{"compound": "Ge₅C₃", "space_group": "#8", "method": "GFN1-xTB (tight binding)", "density of states within about 0.4 eV of the Fermi level [states/eV per atom]": 0.173}
{"compound": "lonsdaleite (carbon)", "space_group": "#194", "system": "(101̄0) face, H-passivated thin film, t = 8.7 Å", "method": "PBE0@PBE", "electron affinity [eV]": 0.48}
{"compound": "ordered Hf₀.₅Ti₀.₅Se₂ (010) surface", "space_group": "#11", "system": "7.7 Å thick", "method": "r²SCAN", "mean distance to the nearest neighbour [Å]": 2.455, "distance between the film's outermost nuclei [Å]": 7.482, "shortest distance between two atoms [Å]": 2.335}
{"compound": "tin zirconium platinum sulfide Sn₂ZrPtS₈", "system": "2D form", "method": "HSE03", "remark": "doubtful: it includes the strain energy of another functional's geometry", "energy of mixing from SnPtS4 and SnZrS4 as such sheets [meV/atom]": 29.36}
{"compound": "Al2PAs", "space_group": "Pmn21", "system": "(100) surface, 3.9 Å film", "method": "LDA", "calculated band gap [eV]": 1.99}
{"compound": "CuPt-ordered GaP₀.₅As₀.₅", "space_group": "#160", "system": "neutral missing arsenic atom (v_As), 28-atom supercell, referenced to the pure elements", "method": "PBE", "defect formation energy [eV]": 3.00}
{"compound": "chalcopyrite CdGeP2", "space_group": "I-42d", "method": "HSE06@PBE", "calculated smallest direct gap [eV]": 1.608, "lab value": "band gap = 1.72 eV (chalcopyrite, 300 K, direct, undoped)"}
{"compound": "PbSb₂Te₄", "space_group": "#166", "system": "tellurium-site chlorine (Cl_Te) (3-fold site), site fraction 1/16", "method": "r2SCAN+rVV10", "substitution energy [eV]": -0.13}